First-principles data

HSE06 gives HfTi2Ru3 (P4/mmm) (remark: without LO-TO splitting) a highest zone-center phonon of 383 cm-1.

r2SCAN gives NaAlPH (P63mc) (2.5 GPa) (remark: without LO-TO splitting) a highest zone-center phonon of 1719 cm-1.